First-principles data

1. low-density non-crystalline InGaZnO4 (mass density 5.24 g/cm³), O atom (bonded to 1 In and 2 Ga; 2.87 Å from the defect) at an O vacancy holding two H (charge 0; as two H on metals; the missing O was bonded to 2 In and 1 Ga; nearest metals Ga at 1.8 Å, In at 2.3 Å, In at 2.4 Å, Ga at 3.2 Å and Ga at 3.4 Å): r2SCAN meta-GGA (remark: not checked against measurements; a learned potential made the glass; with the core hole its sign may differ) initial-state ΔBE(O 1s) vs. the O mean in the defect-free film 0.48 eV, O 1s binding energy shift in the initial-state approximation, relative to the same atom without the defect 0.08 eV
2. Si3≡C• dangling bond near the SiO2/4H-SiC(11-20) interface, 0.8 Å into the 4H-SiC from interface 2, total charge 0, reaction: C• + H2 → C-H + H: RPBE (remark: one path at one site in one model; the same calculation in HSE06 missed its lab check) formation energy of the initial state from the neutral dangling bond and gas-phase H2 0.35 eV, ΔE_TS vs. DB⁰ + H2(g) 1.24 eV, E_FS relative to neutral DB + H2(g) 0.72 eV, reaction energy from isolated reactants to isolated products 0.48 eV
3. tetragonal (P42/nmc) HfO2 doped with 12.5 at.% Ti (cation basis), clamped to the polar phase's (001) plane at 0% biaxial strain, in its own lowest orientation, one quasi-random Hf28Ti4O64 cell: r2SCAN+rVV10 (remark: the tetragonal cell is distorted, and is tetragonal only on average) volume per cation site 32.78 Å³, mean in-plane stress (tensile positive) -2.5 GPa
4. reaction 6 Al(CH3CH(CH2)CH3)3(g) + Ru(CO)4(g) → RuAl6(s) + 9 CH3CH(CH3)CH3(g) + 9 CH3C(CH2)CH3(g) + 4 CO(g): ωB97M-V with measured sublimation enthalpies and rev-vdW-DF2's formation energy of the solid (remark: this method missed its lab check) change in enthalpy on reaction, ΔH, at 298 K -0.99 eV